First-principles data

r2SCAN+U gives Mg2FeRuO6 [R3] a Mg-projected mean phonon frequency of 329 cm^-1, a Fe-projected mean phonon frequency of 243 cm^-1, a Ru-projected mean phonon frequency of 264 cm^-1 and an O-projected mean phonon frequency of 452 cm^-1.

r2SCAN+rVV10 predicts that Ag<sub>2</sub>SnSeS<sub>2</sub> [Cmc2<sub>1</sub>] has an Ag-projected mean phonon frequency of 66 cm^-1, a Sn-projected mean phonon frequency of 137 cm^-1, a Se-projected mean phonon frequency of 138 cm^-1 and a S-projected mean phonon frequency of 244 cm^-1.

r2SCAN predicts that LaZnAl11O19 [P63mc] has a La-projected mean phonon frequency of 116 cm^-1, a Zn-projected mean phonon frequency of 216 cm^-1, an Al-projected mean phonon frequency of 443 cm^-1 and an O-projected mean phonon frequency of 524 cm^-1.

r2SCAN gives MgPtTeO<sub>6</sub> [P-31c] a Mg-projected mean phonon frequency of 261 cm^-1, a Pt-projected mean phonon frequency of 208 cm^-1, a Te-projected mean phonon frequency of 256 cm^-1 and an O-projected mean phonon frequency of 498 cm^-1.

r2SCAN gives HoCoGe [Pnma] a Ho-projected mean phonon frequency of 106 cm^-1, a Co-projected mean phonon frequency of 164 cm^-1 and a Ge-projected mean phonon frequency of 176 cm^-1.

r2SCAN predicts that TaN [I4<sub>1</sub>md] has a Ta-projected mean phonon frequency of 202 cm^-1 and a N-projected mean phonon frequency of 555 cm^-1.

r2SCAN predicts that BaNpO4(OH)·H2O [P-1] has a Ba-projected mean phonon frequency of 97 cm^-1, a Np-projected mean phonon frequency of 164 cm^-1, an O-projected mean phonon frequency of 373 cm^-1 and a H-projected mean phonon frequency of 1666 cm^-1.

r2SCAN+U predicts that FeBO<sub>3</sub> [Pnma] has a Fe-projected mean phonon frequency of 240 cm^-1, a B-projected mean phonon frequency of 877 cm^-1 and an O-projected mean phonon frequency of 517 cm^-1.

r2SCAN predicts that InAsO<sub>4</sub>·H<sub>2</sub>O [P-1] has an In-projected mean phonon frequency of 166 cm^-1, a H-projected mean phonon frequency of 1657 cm^-1, an As-projected mean phonon frequency of 332 cm^-1 and an O-projected mean phonon frequency of 455 cm^-1.

r2SCAN+U predicts that BiCoO(AsO4) [P-1] has a Bi-projected mean phonon frequency of 109 cm^-1, a Co-projected mean phonon frequency of 195 cm^-1, an As-projected mean phonon frequency of 327 cm^-1 and an O-projected mean phonon frequency of 440 cm^-1.

r2SCAN predicts that BaB<sub>4</sub>O<sub>7</sub> [Pmn2<sub>1</sub>] has a Ba-projected mean phonon frequency of 118 cm^-1, a B-projected mean phonon frequency of 823 cm^-1 and an O-projected mean phonon frequency of 590 cm^-1.

r2SCAN predicts that KLiTiF<sub>6</sub> [P312] has a K-projected mean phonon frequency of 124 cm^-1, a Li-projected mean phonon frequency of 340 cm^-1, a Ti-projected mean phonon frequency of 361 cm^-1 and a F-projected mean phonon frequency of 287 cm^-1.